Simulation summary

We ran rev-vdW-DF2 on an adlayer of atomic N on Si/Ti-terminated Ti5Si3(0001) (1.44 nm² cell) (remark: not checked against measurements; the surface itself rearranges; a forced packing, past saturation; the program warned about an electronic state) and found that its mean reaction energy per adsorbate for forming the adlayer from N2(g), at 20.1 nm⁻² is -1.40 eV.
When NH2 adsorbates on θ-CuAl2(101) with Al/Cu termination (supercell area of 1.41 nm²) is calculated with rev-vdW-DF2 (remark: not checked against measurements; the surface itself rearranges), the mean energy of formation per adsorbate from NH3(g) and H2(g) at 2.8 per nm² is -0.88 eV, the mean energy of formation per adsorbate from NH3(g) and H2(g) at 4.3 per nm² is -0.88 eV, the mean energy of formation per adsorbate from NH3(g) and H2(g) at 5.7 per nm² is -0.81 eV, the mean energy of formation per adsorbate from NH3(g) and H2(g) at 8.5 per nm² is -0.69 eV and the mean energy of formation per adsorbate from NH3(g) and H2(g) at 9.9 per nm² is -0.65 eV.